Calculated properties

* wurtzite ZnO with Mg on 8.33% of the cation sites, stress-free, one quasi-random Zn44Mg4O48 cell: r²SCAN (remark: not checked against measurements) cell parameter a 3.238 Å, c-axis lattice constant 5.204 Å
* reaction Al(N(CH3)2)(iPr-amd)* → Al(iPr-amd)* + N(CH3)2* on Al/Ni-terminated NiAl(110), iPr-amd: N,N'-diisopropylacetamidinate: r²SCAN+rVV10//rev-vdW-DF2 (remark: the same calculation in rev-vdW-DF2 missed its lab check; the saddle has no imaginary mode on a rigid slab; the saddle is mainly another motion than the bond's breaking) activation energy from the adsorbed reactant 1.04 eV
* the reaction IrH(PF3)4(g) + 5/2 [AlI3]2(g) + 13 H2(g) → IrAl(s) + 4 AlF3(g) + 4 PH3(g) + 15 HI(g): r²SCAN+rVV10//rev-vdW-DF2 (remark: this method missed its lab check, putting depositions too far uphill) reaction energy without zero-point or thermal corrections 8.45 eV, Δ$_r$G at 200 °C, p$_i$ = 1 bar for every gas 2.12 eV, Δ$_r$G at 300 °C, p$_i$ = 1 bar for every gas 0.92 eV, Δ$_r$G at 400 °C, p$_i$ = 1 bar for every gas -0.23 eV
* clean Si(001)-2×1, reaction GeH2(g) → GeH2* (addition to dangling bonds; the Ge atom bridges the two sites) at the two atoms of one dimer (bare Ge and bare Ge), 2.36 nm² cell: rev-vdW-DF2//r²SCAN+rVV10 (remark: not checked against measurements) energy change on going from the separated reactants to the product -2.15 eV
* non-crystalline InGaZnO$_4$, Zn atom (bonded to 4 O at 1.94 to 2.02 Å), no defects, quench #7: LAK on r²SCAN geometries (remark: such values missed their lab check; a learned potential made the glass) ⁶⁷Zn quadrupole coupling constant (C_Q) -11.2 MHz
* Hf(NEtMe)4 adsorbed on bare Ru(0001), associative (non-dissociative) adsorption at 0.63 nm⁻²: r²SCAN+rVV10 adsorbate charge state from Bader charge analysis (net charge, electron gain negative) 0.09 e, change in work function on adsorption (ΔΦ) -1.69 eV
* substrate-free ZrO$_2$ film with a thickness of 5 cation layers, cut parallel to the (111) plane of the polar Pca21 crystal, c-axis polarization, per 46 Å² cell: 1 extra F⁻ on the positive side, 1 extra H⁺ on the negative side: r²SCAN on r²SCAN+rVV10 geometries (remark: not checked against measurements) surface energy per unit area (mean of both faces, relative to the crystal and free HF at 0 K) 0.9 J m⁻², ΔE vs. bulk m-phase (P21/c) and free HF at 0 K 299.2 meV per cation, E$_{rel}$ of the parent crystal (reference: bulk monoclinic P21/c) 50.0 meV per cation, total-energy change per pair of compensating surface charges, relative to the bare film, with HF consumed (negative if favored) -2.719 eV
* borosilicate glass with four B to 15 Si (modelled as Si30B8O72), reaction Si-O + HF → Si-F + H-O of one molecule with one Si-O bond, at the bond with the lowest transition state found: r²SCAN on r²SCAN+rVV10 geometries (remark: barely checked against measurements; the glass is a bond-switching model; probably about 0.2 eV too low, to judge by coupled cluster on molecules) ΔE‡ relative to the molecule's lowest minimum beside the bond 1.11 eV
* gaseous AsClBr2, name: dibromochloroarsine: ωB97M-V//ωB97X-D3(BJ) contribution of bromine 4p atomic orbitals to the molecular orbital that loses an electron on vertical ionization 54 %, contribution of arsenic 4p atomic orbitals to the molecular orbital that loses an electron on vertical ionization 19 %, contribution of chlorine 3p atomic orbitals to the molecular orbital that loses an electron on vertical ionization 14 %, contribution of arsenic 4s atomic orbitals to the molecular orbital that loses an electron on vertical ionization 12 %, rms radius of the hole orbital for vertical ionization 2.2 Å
* Ge(100)-(2×1), with one H on each dimer atom, etch step (*Ge)2(*GeH)GeH + HF(g) + H2O(g) → (*Ge)(*GeH)GeHF + *GeH + H2O(g) (HF breaking the Ge-Ge back bond, with H2O as the proton's relay), 1.28 nm² cell: r²SCAN+rVV10 length of the newly formed Ge–F bond in the product 1.77 Å, length of the newly formed Ge–H bond in the product 1.53 Å
* Y3ReB7 in Cmcm, r2SCAN structure, axes a < c < b: LAK + Boltzmann transport with a constant relaxation time (remark: the same calculation in r2SCAN missed its lab check on Hall coefficients for a constant mean free path; the mean Hall coefficient's sign depends on the scattering that is assumed) low-field ordinary Hall constant at 295 K for a field applied along the a direction (positive if hole-like) -6.63 ×10⁻¹⁰ m³/C, low-field Hall coefficient R$_0$ for H ∥ b at T = 295 K -2.74 ×10⁻¹⁰ m³/C, initial slope dρ_H/dB of the ordinary Hall resistivity at 295 K for B ∥ c (negative if electron-like) 8.57 ×10⁻¹⁰ m³/C, ordinary Hall effect (OHE) coefficient averaged over orientations at 295 K (weak field, negative for electrons) -0.265 ×10⁻¹⁰ m³/C
* AlN in P6$_3$mc, γ-line for a rigid shift of 1/3[-12-10] on the (10-10) plane, glide plane in the 1.79 Å interlayer gap: LDA on r²SCAN geometries (remark: not checked against measurements) unstable stacking fault energy γ$_{usf}$ with relaxation only normal to the slip plane 2570 mJ/m²
* CaNi2P2 in I4/mmm, r2SCAN structure: GGA-PBEsol areal ballistic conductance for transport normal to the (001) plane 0.671 ×10¹⁵ S/m², areal ballistic conductance for transport normal to the (100) plane 0.568 ×10¹⁵ S/m², areal ballistic conductance for transport normal to the (110) plane 0.570 ×10¹⁵ S/m², areal ballistic conductance for transport normal to the (101) plane 0.592 ×10¹⁵ S/m², areal ballistic conductance for transport normal to the (111) plane 0.574 ×10¹⁵ S/m²
* interstitial H near the SiO$_2$/Si$_{0.75}$Ge$_{0.25}$(001) interface, with the Si$_{0.75}$Ge$_{0.25}$ strained to Si, 3.9 Å into the Si$_{0.75}$Ge$_{0.25}$ from interface 2, 2 Si neighbours at charge +1, 1 Si at charge -1: TASK (remark: one site in one model; a metastable level in HSE06; the same calculation in HSE06 missed its lab check) E$_t$ − E$_v$ (+1/0), Si$_{0.75}$Ge$_{0.25}$ 0.37 eV, E$_t$ − E$_v$ (0/-1), Si$_{0.75}$Ge$_{0.25}$ 0.36 eV
* fourth transition state in the aqueous cleavage of the Si-Ge bond of Si(GeH3)2(OH)-GeH3 (a cluster model of SiGe) by water, 3 further explicit waters, in pure water, associative path; at this point: H transfer: B3LYP-D4/C-PCM length of the Si–Ge bond to the leaving group 4.566 Å, absolute value of the imaginary frequency 748 1/cm
* HfI$_4$ adsorbed on the clean C54 TiSi$_2$(001) surface, associative (non-dissociative) adsorption at 0.64 nm⁻²: rev-vdW-DF2 (remark: not checked against measurements; the thin slab distorts; the surface is metastable, as it has a lower form) adsorption energy, defined as E(adsorbate/surface) − E(surface) − E(free adsorbate) -4.68 eV
* methylated a-SiO$_2$ (SiOCH model) with 2.8 Si-CH$_3$ and 1.4 OH per nm², AsH3 adsorbed, 1.45 nm² supercell: rev-vdW-DF2//r²SCAN+rVV10 (remark: not checked against measurements; one patch of a glass that a learned potential made; the slab may have a lower form) adsorption energy for molecular (undissociated) adsorption, negative if favourable -0.36 eV
* a-SiCN:H (39 at.% H, Si$_{36}$N$_{22}$C$_{28}$H$_{54}$), reaction Si-H + H2 → Si-H + H2 of one molecule with one Si-H bond, attack at Si with 1 H, 1 N and 2 C nearest neighbors, breaking a typical 1.48 Å bond to H, itself attached to 1 Si: transition-state theory on r²SCAN+rVV10 (remark: not checked against measurements; the glass is a bond-switching model; other bonds change too; no tunnelling or back reaction) decadic logarithm of the kinetic prefactor in s⁻¹ with the zero-point vibrational term at 900 °C 9.8
* Al(C$_2$H$_6$O$_7$P$_2$)(H$_2$O)$_5$⁺ (aq), octahedral, singlet, ligand bound by 1 phosphoryl O, protonated at alcohol O and phosphoryl O ×2; ligand, in any protonation state: 1-hydroxyethane-1,1-diphosphonate: ωB97M-V/SMD//B3LYP-D4 with no outer waters Wiberg bond order from Al to the ligand's phosphoryl O 0.48, min. Al–O(aqua) Wiberg bond order (WBO) 0.34, max. WBI(Al–OH2) 0.39
* SiMe2(NMe2)2 adsorbed on a free sheet of graphene, associative (non-dissociative) adsorption at 0.77 nm⁻²: RPBE-D3//r²SCAN+rVV10 (remark: not checked against measurements) adsorption energy, defined as E(adsorbate/surface) − E(surface) − E(free adsorbate) -0.53 eV
* reactant complex of the gas-phase abstraction Pt(CH3)2(cod) + OH → Pt(CH2)(CH3)(cod) + H2O, doublet; cod: 1,5-cyclooctadiene: ωB97M-V//ωB97X-D3(BJ) (remark: not checked against measurements) ΔH(298 K) relative to separated reactants -89.1 kJ mol⁻¹
* a-InGaZnO (In:Ga:Zn = 2:3:1), O atom (bonded to 1 In, 2 Ga and 1 Zn; to 1 In and 3 Ga without the defect; 2.59 Å from the defect) at an O vacancy holding one H (charge -1; as H on metal; the missing O was bonded to 1 In, 2 Ga and 1 Zn; nearest metals Zn at 1.5 Å, Ga at 1.8 Å, Ga at 2.1 Å, Zn at 2.6 Å and In at 3.6 Å): LAK on r²SCAN geometries (remark: such values missed their lab check; a learned potential made the glass; metals trap two of the electrons, and in HSE06 such forms are almost never as stable as charge +1; the sign means little, as η is near 1) ¹⁷O QCC (C_Q) 4.03 MHz
* gas-phase dissociative ionization e⁻ + Mo(NtBu)Br2 → Mo(NtBu)Br⁺ + Br + 2 e⁻: PBE0-D3(BJ)//ωB97X-D3(BJ) (remark: not checked against measurements) thermodynamic threshold energy at 0 K 10.87 eV
* Cu in Fm-3m, interstitial-substitutional N-S pair (S on the Cu site), pair at 3.36 Å in a cell of 108 lattice sites, no bridging host atoms, 6 Cu in the first shell of N: r²SCAN change in relaxation volume upon pair formation 0.8 Å³, maximum displacement d$_{max}$ of the host atoms 0.17 Å, net Bader charge of nitrogen -1.22 e, minimum N-Cu distance 1.90 Å, net Bader charge of sulfur -0.74 e, minimum S-Cu distance 2.35 Å
* the aqueous cleavage of the P-O bond of [PH(O)2-OCH2CH3]⁻ by acid hydrolysis with H3O⁺, 3 further explicit waters, etchant at 1 mol/L, direct path with no adduct: r²SCAN-D4/SMD//B3LYP-D4 (remark: this method missed its lab check; the change with temperature is unreliable) lg(k/s⁻¹) per bond from Eyring theory at 80 °C and c(etchant) = 1 mol/L -3.2, lg(k/s⁻¹) per bond from Eyring theory at 160 °C and c(etchant) = 1 mol/L -2.0
* Si$_2$W, ledge along [3-31] on the (110)-oriented surface, C11b structure, unreconstructed, one layer high, from the vicinal (3 2 -3) surface with terraces 5.7 Å wide: RPBE on rescaled PBEsol geometries (remark: such dipoles came out smaller than the few measured ones) electric dipole moment of one repeat length of step (positive for work function change ΔΦ < 0) -0.088 D
* reactant adduct in the vapor-phase ligand-exchange step Ir(CH$_2$CHCH$_2$)(CO)$_3$ + Al(CH$_3$)$_3$ → Ir(CH$_3$)(CO)$_3$ + Al(CH$_2$CHCH$_2$)(CH$_3$)$_2$, spin singlet: r²SCAN-D4//ωB97X-D3(BJ) (remark: not checked against measurements) ΔH(298 K) relative to separated reactants -37.1 kJ mol⁻¹
* a-InGaZnO (In:Ga:Zn = 10:1:1), In atom (bonded to 6 O; to 5 O without the defect; 3.88 Å from the defect) at an O vacancy (charge 0; the missing O was bonded to 3 In; nearest metals In at 1.9 Å, In at 2.0 Å, In at 2.3 Å, In at 3.5 Å and In at 3.8 Å): LAK on r²SCAN geometries (remark: such values missed their lab check, which had only other elements; a learned potential made the glass; it may ionize in a larger cell) ¹¹⁵In C_Q -125 MHz
* 180° domain wall on the (100) plane in tetragonal KNbO$_3$, ε$_{11}$ = ε$_{22}$ = -1%, P ∥ x$_3$: GGA-PBEsol (remark: not checked against measurements) areal energy density of the domain wall 16.8 mJ/m², polarization change across the domain wall 91.0 μC/cm²
* perovskite-type SrTiO$_3$, (110) film clamped to the lattice of LaNiO3, space group Imm2: DD-PBE0 on r²SCAN+rVV10 geometries (remark: not checked against measurements) calculated VBM–CBM gap 3.4 eV
* gas-phase reaction AsH2Et → AsH2 + Et: a collision-limit estimate on CCSD(T)//PBE0-D3(BJ) (remark: not checked against measurements) common logarithm of an upper bound on the high-pressure-limit rate constant in s⁻¹ at 200 °C -8.9, common logarithm of an upper bound on the high-pressure-limit rate constant in s⁻¹ at 300 °C -4.0, common logarithm of an upper bound on the high-pressure-limit rate constant in s⁻¹ at 400 °C -0.6
* amorphous Ni$_{55}$W$_{45}$ with one added Rh atom, geometry-optimized from the largest cavities, site average: r²SCAN (remark: a learned potential made the glass) Rh Bader charge in the transition state for the lowest-barrier migration hop -0.62 e, Bader atomic volume of Rh at the saddle point of the lowest-barrier jump 15.7 Å³, local magnetic moment of Rh at the transition state of the lowest-barrier jump 0.0 μB, d$_{NN}$(Rh) at the saddle point of the lowest-barrier hop 2.31 Å